DFT results

the Wannier-Mott model (on r2SCAN's masses and permittivity) gives Hg$_2$SnSe$_4$ (space group Pmn2$_1$) a Wannier-Mott exciton radius of 53.0 angstrom and an E$_b$ (Wannier-Mott) of 0.017 eV. the Wannier-Mott model (on r2SCAN's masses and permittivity) gives chalcopyrite copper indium ditelluride a Wannier-Mott exciton radius of 178.1 angstrom and an E$_b$ (Wannier-Mott) of 0.003 eV. the Wannier-Mott model (on r2SCAN's masses and permittivity) predicts that Hg$_3$PCl$_3$ (space group P$\bar{3}$m1) has a Wannier-Mott exciton radius of 12.4 angstrom and an E$_b$ (Wannier-Mott) of 0.109 eV. the Wannier-Mott model (on r2SCAN's masses and permittivity) gives matlockite-type lead bromide fluoride a Wannier-Mott exciton radius of 9.6 angstrom and an E$_b$ (Wannier-Mott) of 0.151 eV. the Wannier-Mott model (on r2SCAN's masses and permittivity) gives Sr$_2$Mg$_3$CdAs$_4$ (space group Cm) a Wannier-Mott exciton radius of 44.5 angstrom and an E$_b$ (Wannier-Mott) of 0.020 eV. the Wannier-Mott model (on r2SCAN's masses and permittivity) gives defect chalcopyrite zinc selenogallate (space group I$\bar{4}$) a Wannier-Mott exciton radius of 30.5 angstrom and an E$_b$ (Wannier-Mott) of 0.035 eV. the Wannier-Mott model (on r2SCAN's masses and permittivity) gives Li$_4$Zn$_3$BeN$_4$ (space group P$\bar{4}$3m) a Wannier-Mott exciton radius of 17.0 angstrom and an E$_b$ (Wannier-Mott) of 0.075 eV. the Wannier-Mott model (on r2SCAN's masses and permittivity) predicts that ZnAl2O4 spinel (space group Fd-3m) has a Wannier-Mott exciton radius of 6.5 angstrom and an E$_b$ (Wannier-Mott) of 0.346 eV. the Wannier-Mott model (on r2SCAN's masses and permittivity) predicts that Ba2CuSbF2 (space group P63/mmc) has a Wannier-Mott exciton radius of 18.5 angstrom and an E$_b$ (Wannier-Mott) of 0.061 eV. the Wannier-Mott model (on r2SCAN's masses and permittivity) gives zinc indium telluride (ZnIn$_2$Te$_4$) (space group I$\bar{4}$) a Wannier-Mott exciton radius of 51.1 angstrom and an E$_b$ (Wannier-Mott) of 0.017 eV. the Wannier-Mott model (on r2SCAN's masses and permittivity) gives Cu$_2$MgGeTe$_4$ (space group Pmn2$_1$) a Wannier-Mott exciton radius of 73.2 angstrom and an E$_b$ (Wannier-Mott) of 0.009 eV. the Wannier-Mott model (on r2SCAN's masses and permittivity) gives copper thiogallate (CuGaS$_2$) (space group Cm) a Wannier-Mott exciton radius of 33.1 angstrom and an E$_b$ (Wannier-Mott) of 0.028 eV. the Wannier-Mott model (on r2SCAN's masses and permittivity) predicts that Cd$_3$AsCl$_3$ (space group P$\bar{3}$m1) has a Wannier-Mott exciton radius of 10.4 angstrom and an E$_b$ (Wannier-Mott) of 0.149 eV. the Wannier-Mott model (on r2SCAN's masses and permittivity) gives Li3N (space group P6/mmm) a Wannier-Mott exciton radius of 11.1 angstrom and an E$_b$ (Wannier-Mott) of 0.126 eV. the Wannier-Mott model (on r2SCAN's masses and permittivity) gives defect chalcopyrite HgIn$_2$Te$_4$ a Wannier-Mott exciton radius of 72.0 angstrom and an E$_b$ (Wannier-Mott) of 0.011 eV. the Wannier-Mott model (on r2SCAN's masses and permittivity) predicts that Ca3AsBr3 (space group Pm-3m) has a Wannier-Mott exciton radius of 12.5 angstrom and an E$_b$ (Wannier-Mott) of 0.124 eV. the Wannier-Mott model (on r2SCAN's masses and permittivity) predicts that cubic caesium potassium antimonide has a Wannier-Mott exciton radius of 24.1 angstrom and an E$_b$ (Wannier-Mott) of 0.049 eV. the Wannier-Mott model (on r2SCAN's masses and permittivity) predicts that HgZn$_3$O$_4$ (space group P2$_1$) has a Wannier-Mott exciton radius of 13.8 angstrom and an E$_b$ (Wannier-Mott) of 0.099 eV. the Wannier-Mott model (on r2SCAN's masses and permittivity) predicts that CsGeTaS$_5$ (space group P$\bar{1}$) has a Wannier-Mott exciton radius of 7.9 angstrom and an E$_b$ (Wannier-Mott) of 0.150 eV. the Wannier-Mott model (on r2SCAN's masses and permittivity) predicts that LiCuGa$_2$Te$_4$ (space group I$\bar{4}$) has a Wannier-Mott exciton radius of 47.6 angstrom and an E$_b$ (Wannier-Mott) of 0.017 eV. the Wannier-Mott model (on r2SCAN's masses and permittivity) gives Ge3Se2Br2 (space group P21) a Wannier-Mott exciton radius of 26.1 angstrom and an E$_b$ (Wannier-Mott) of 0.028 eV. the Wannier-Mott model (on r2SCAN's masses and permittivity) predicts that NaSr$_2$SbS$_4$ (space group Cm) has a Wannier-Mott exciton radius of 14.1 angstrom and an E$_b$ (Wannier-Mott) of 0.099 eV. the Wannier-Mott model (on r2SCAN's masses and permittivity) predicts that Ag$_2$ZnSiS$_4$ (space group Pc) has a Wannier-Mott exciton radius of 17.6 angstrom and an E$_b$ (Wannier-Mott) of 0.070 eV.